{"formula": "amorphous mixed oxide of indium, gallium and zinc in the atomic proportions 2:1:1", "case": "O atom (bonded to 1 In, 2 Ga and 1 Zn at 1.86 to 2.14 Å), sample 8, generated by quenching, no defect introduced", "xc": "LAK on r2SCAN geometries", "remark": "such values missed their lab check; a learned potential made the glass", "¹⁷O C_Q [MHz]": 2.51}
{"formula": "C", "sg": "Fd-3m", "case": "B on C's site next to S on C's site, charge +1, atom: S with 3 C at 1.70 Å and 1 B at 1.72 Å, part of the defect", "xc": "HSE06 ΔSCF on r2SCAN geometries", "remark": "such values missed their lab check, which had only other elements; one k-point can split like atoms by about 0.3 eV", "S 2p BE shift referenced to the sulfur-on-carbon defect with charge +2 [eV]": -1.87}
{"formula": "SnS2 monolayer on a polar CuBiP2S6 monolayer", "case": "(√3×√3)R30° on (1×1), polar layer strained to fit, with SnS2 on its Cu-bearing face and its dipole pointing toward that face", "xc": "rev-vdW-DF2", "remark": "not checked against measurements", "spacing of the atomic planes bounding the van der Waals gap [angstrom]": 3.020, "out-of-plane electrostatic potential difference Δφ, vacuum above minus below [V]": 0.228}
{"formula": "amorphous InGaZnO4 of low density (5.24 g/cm³)", "case": "O atom (neighbours Zn at 1.95 Å (which has 4 O), In at 2.08 Å (5 O), In at 2.13 Å (5 O)), defect-free, quenched sample 8, 1 eV broadening, energy scale calibrated to ZnO's measured peak", "xc": "r2SCAN with a full core hole", "remark": "not checked against measurements; a learned potential made the glass", "O K-edge XANES peak height (absolute cross section, peak 1 of 3) [Mb]": 1.10, "σ_abs at O K-edge peak 2 of 3 [Mb]": 0.73, "oxygen K-edge X-ray absorption cross section at peak 3 of 3 [Mb]": 0.40}
{"formula": "m-ZrO2", "case": "scandium–vacancy complex (ScZr–VO), q = -1, 4-fold coordinated O site, host O–Zr bond lengths 2.15–2.27 Å", "xc": "r²SCAN", "remark": "the vacancy's electrons may be shared out unevenly", "net atomic charge from Bader analysis for one O atom 2.9 Å from the center of the defect [e]": -1.32, "net atomic charge from Bader analysis for one O atom 3.0 Å from the center of the defect [e]": -1.35, "net atomic charge from Bader analysis for one Zr atom 3.1 Å from the center of the defect [e]": 2.35, "average Bader charge of 2 O atoms 3.2 Å from the defect center [e]": -1.30, "net atomic charge from Bader analysis for one Zr atom 3.4 Å from the center of the defect [e]": 2.65, "average Bader charge of 2 O atoms 3.4 Å from the defect center [e]": -1.38}
{"formula": "α-cristobalite SiO2(101) with 4.9 single silanols per nm²", "case": "reaction O-AlCl2* + H2O2 → O-AlCl(OOH)* + HCl (co-reactant's ligand exchange; following O-H* + AlCl3 → O-AlCl2* + HCl; the grafted Al is bonded to one O and one OH of the surface), 1.63 nm² cell", "xc": "HSE06-D3(BJ)//r2SCAN+rVV10", "remark": "not checked against measurements", "energy change on reactant adsorption (adsorbed minus separated) [eV]": -0.90, "net energy change from isolated reactants to isolated products [eV]": 0.33, "ΔE (separated reactants → adsorbed products, before desorption) [eV]": -0.10, "energy required to desorb the gaseous product [eV]": 0.44}
{"formula": "short-circuited TaN(111)/Hf0.5Zr0.5O2(001)/TaN(111) capacitor with a polar Pca2_1 film and Ta-terminated electrodes", "case": "monodomain ordered-alloy film 8 cation layers thick, rock-salt TaN strained into registry with it, atomically sharp interfaces, cubic fluorite taken as zero polarization, F added to the top interface at 1/2 per outermost cation, P_down state (away from the top electrode)", "xc": "PBEsol with a finer k-mesh on r2SCAN+rVV10 geometries", "remark": "not checked against measurements; an electrode reconstructed; an electrode reconstructed in the reference capacitor; includes any change in the interface's reconstruction", "energy change from the stoichiometric interface (relative to F2 at 0 K, uncorrected) [eV per F added]": -3.83}
{"formula": "reaction Si2H6* → 2 SiH3* on Si-terminated NbSi2(10-12) precovered with 13.7 Si per nm²", "case": "simulation cell of 1.53 nm² in the surface plane", "xc": "RPBE//rev-vdW-DF2", "remark": "the layer has a lower arrangement that the search missed; it binds differently on the clean surface; the clean surface's value is doubtful", "change in transition-state energy from the clean surface, with both energies relative to the gas [eV]": 1.25}
{"formula": "one Ta adatom on strained Rh(111) (εxx = εyy = +1.5%)", "xc": "RPBE", "remark": "not checked against measurements", "ΔE_hop, easy direction [eV]": 0.385}
{"formula": "MgZnSe2", "sg": "P-4m2, no. 115", "case": "nitrogen in an interstitial position (N_i), atomically ordered alloy", "xc": "DD-RSH-CAM", "remark": "a lower state may be missing; this method missed its lab check", "charge-state transition level (+1/0) referenced to the VBM [eV]": 1.36, "charge-state transition level (+1/0) under the CBM [eV]": 2.40, "charge-state transition level (0/-1) referenced to the VBM [eV]": 2.18, "charge-state transition level (0/-1) under the CBM [eV]": 1.57}
{"formula": "β-Si3N4(0001) with 6.0 NH2 and 6.0 NH per nm²", "case": "reaction N-H* + ZnMe2 → N-ZnMe* + CH4 (first ligand exchange), 1.50 nm² cell", "xc": "HSE06-D3(BJ)//r2SCAN+rVV10 with a ωB97M-V cluster correction", "remark": "r2SCAN+rVV10 missed its lab check on barriers", "reaction barrier with respect to the adsorbed initial state [eV]": 1.48, "ETS relative to the separated reactants [eV]": 0.87, "activation barrier for the reverse reaction, starting from the adsorbed products [eV]": 1.84, "overall barrier for reaction and desorption, taken as the largest uphill energy difference from any earlier to any later state [eV]": 1.48}
{"formula": "HfZrO4", "sg": "Pc", "case": "Mg on Hf's site next to Ti on Hf's site, polar orthorhombic phase, Hf and Zr in alternate (001) planes, charge -1, spin 1/2, about C1 symmetry, nucleus: Ti with 7 O at 1.78 to 2.57 Å, part of the defect, 3.8 Å from the atom with the most spin", "xc": "DD-PBE0 on HSE06 geometries", "remark": "transition-metal guests' couplings missed their lab check; this charge is never the stable one", "⁴⁷Ti isotropic hyperfine coupling constant [MHz]": 0.20, "⁴⁷Ti anisotropic hyperfine coupling b (A∥ = a + 2b) [MHz]": -0.07}